{"formula": "Nb4O5", "sg": "P42/nmc", "case": "F substituting for O (site 1 of 2), 1 in 20", "xc": "DFT (PBEsol)", "electronic DOS in a window of about ±0.4 eV centered on the Fermi energy [states/eV per atom]": 0.279}
{"formula": "Na₂Cd₂PBi", "sg": "Cm", "xc": "PET-OMat-S (machine-learned potential)", "average volume per atom [A^3/atom]": 26.6}
{"formula": "(010) PtCs₄O₄ surface", "sg": "C2/m", "case": "d_slab = 6.6 Å", "xc": "SG4", "remark": "doubtful: it includes the strain energy of another functional's geometry", "specific surface energy [J/m^2]": 0.30}
{"formula": "Cd₆Mg₂S₃Se₅", "sg": "Cm", "case": "neutral Se_S defect (site 3 of 3), 32 atoms per supercell", "xc": "HSE06 hybrid DFT", "calculated largest gap near EF [eV]": 1.958, "calculated HOMO-LUMO gap [eV]": 1.958}
{"formula": "SnHgAg₂S₂Te₂", "sg": "C2", "case": "Bi_S defect, 1 out of 8", "xc": "HSE06 hybrid DFT", "calculated HOMO-LUMO gap [eV]": 0.000}
{"formula": "Mg2SiO4", "sg": "Fddd", "case": "(001) surface, 5.4 Å film", "xc": "DFT (PBEsol)", "EA [eV]": 3.54}
{"formula": "Ga₇P₃As₂Sb₂", "sg": "Cm", "case": "neutral Sb_P defect (site 2 of 3), relative to the pure elements, supercell of 42 atoms", "xc": "r2SCAN+SOC", "remark": "doubtful: it includes the strain energy of another functional's geometry", "formation energy [eV]": 0.54}
{"formula": "scheelite-type strontium molybdate", "case": "Cu_Mo defect, 1 out of 4", "xc": "PBEsol+U", "net spin magnetization integrated over the cell [Bohr magnetons]": 3, "highest spin magnetic moment among all atomic sites [Bohr magnetons]": 0.576}